crystal & space group & system & method & remark & result \\
\hline
ordered In0.5Ga0.5N & P-4m2, tetragonal & - & r2SCAN meta-GGA & - & net moment 0.00 μB/atom \\
Lu2MgO4 & Fd-3m, cubic & (100) surface plane & r2SCAN meta-GGA & may be polar & surface energy 1.70 J/m2 \\
ordered InAs0.6P0.4 & Imm2, orthorhombic & - & r2SCAN meta-GGA & - & bulk modulus 62 GPa \\
SrPbTe2 & R-3m & - & HSE06 hybrid DFT & - & calculated band gap 2.14 eV \\